Calculated properties

In₂GaP₂As (Imm2) by r²SCAN → calculated band gap 0.97 eV
In3PAs2 (P3m1) by LDA (remark: doubtful) → elastic constant C44 24.95 GPa, Poisson's ratio (Hill average) 0.307, Vickers hardness (empirical estimate) 4.210 GPa, longitudinal speed of sound in a polycrystal 4.289 km/s, transverse speed of sound in a polycrystal 2.264 km/s, elastic Debye temperature 252.0 K
HfSi5C3Ge3 (P3m1) by PET-OMat-S (machine-learned potential) → formation energy 0.14 eV per atom
Zn₂Cd₂SSeTe₂ (Pmm2) by PET-OMat-S (machine-learned potential) → volume 28.7 Å³ per atom
TaNbN₂ (Imm2) by vdW-DF-cx → formation energy -1.40 eV per atom
YSc2In2N5 (R3m), -1% biaxial strain in the (0001) plane by LDA → calculated smallest direct gap 1.509 eV
6H-SiC (P6₃mc), started as P63mc (form 1) by PBE → energy relative to the P3m1 structure -0.34 meV/atom
c-BP, +1.5% uniaxial strain along [111] by PET-OMat-S (machine-learned potential) → energy relative to the unstrained cell 2.831 meV/atom, uniaxial stress, positive in tension 5.235 GPa